- titanium(III) oxide chloride [Pmmn]: MS2 m_spin(Ti) 0.66 μB